DFT results

Crystal  Symmetry  Functional  Remark  Result
Dy2Ni3B6  Cmmm, no. 65  DFT (r2SCAN)  4f levels left out  calculated VBM–CBM gap 0.00 eV
Cs4SrSn3Se9  R3  r²SCAN + spin-orbit coupling  -  valence-band spin splitting 23 meV; spin-splitting parameter α of the valence band 0.05 eV Å; conduction-band spin splitting 0.00 meV; conduction-band spin-splitting coefficient α 0.08 eV Å
Cs5AgBi2  R-3m, no. 166  r²SCAN+rVV10  -  Cs 5p electron count per atom (filled states) 6.0; DOS-weighted average of E − E_VBM over occupied Cs 5p states -10.07 eV; Ag 4d electron count per atom (filled states) 9.9; DOS-weighted average of E − E_VBM over occupied Ag 4d states -4.10 eV; Bi 6s electron count per atom (filled states) 1.8; DOS-weighted average of E − E_VBM over occupied Bi 6s states -9.46 eV
FeB-type YCu  -  DFT (r2SCAN)  -  bandwidth of hyperbolic dispersion 0.00 eV; average interband contribution to Im(ε) in the 800–2500 nm range 42
Sr2Rh4Sb3  Cmce, no. 64  DFT (r2SCAN)  -  maximum ρλ over the transport axes 29.0 ×10⁻¹⁶ Ω m²
TlU(AsO4)2  P-3m1, no. 164  r²SCAN+U  -  m_e* 2.50 mₑ
Ba2Mg  I4/mmm  DFT (r2SCAN)  -  shear modulus of elasticity 8.2 GPa; elastic modulus 20.1 GPa; negative ratio of transverse to axial strain 0.22; crystal density 3.27 g/cm3; inverse volume compressibility 12.0 GPa; elastic anisotropy (universal index) 0.50
Fr2CuScCl6  Fm-3m  r²SCAN+rVV10  -  calculated minimum vertical gap between the valence and conduction bands 2.12 eV; calculated E_g^SOC 2.06 eV; calculated minimum direct band gap with spin-orbit coupling 2.09 eV
TaPdB  Cmcm  DFT (r2SCAN)  -  V_zz(Ta) -5.08 ×10²¹ V/m²; EFG asymmetry parameter η at the Ta site 0.29; size of the Ta NMR quadrupolar coupling C_Q 389 MHz; position of the highest-frequency peak in the tantalum NQR spectrum 82.7 MHz; V_zz(Pd) 1.24 ×10²¹ V/m²; EFG asymmetry parameter η at the Pd site 0.97
La2NiCoO6  P21/c, no. 14  r²SCAN+U  -  C11 290 GPa; C12 122 GPa; C13 135 GPa; C22 256 GPa; C23 94.3 GPa; C33 258 GPa
YIr2Si4  Pnma, no. 62  DFT (r2SCAN)  -  N(E_F) 0.18 per eV per atom
Sr3Pt2Sb3  Cmcm, no. 63  r²SCAN+rVV10  -  L* (CIELAB colour) 69; a* coordinate in CIELAB color space 4; yellowness (b*) -1; CIELAB chroma 4
NaLi2AuO2  Pnnm, no. 58  r²SCAN shifted to the HSE06 gap + spin-orbit coupling  -  refractive index n along [100] at λ = 589 nm 2.08; real part of the refractive index for E ∥ b at 589 nm 2.14; RI at 589 nm (along c) 2.32
BaCu6Ge2  P4/mmm  DFT (r2SCAN)  -  Ba 5d PDOS at E_F (states/eV/Ba atom) 0.36; Cu 3d PDOS at E_F (states/eV/Cu atom) 0.13; Ge 4s PDOS at E_F (states/eV/Ge atom) 0.038; Ge 4p PDOS at E_F (states/eV/Ge atom) 0.66
Ba6PSe2Cl3  C2/m, no. 12  r²SCAN+rVV10  -  Ba 5p electron count per atom (filled states) 5.9; DOS-weighted average of E − E_F over occupied Ba 5p states -14.76 eV; P 3p electron count per atom (filled states) 5.0; DOS-weighted average of E − E_F over occupied P 3p states -2.30 eV; Se 4p electron count per atom (filled states) 5.4; DOS-weighted average of E − E_F over occupied Se 4p states -3.86 eV
C4H18Cl4CoN8O4  P21/c, no. 14  hybrid DFT (HSE06)  -  calculated minimum vertical gap between the valence and conduction bands 4.75 eV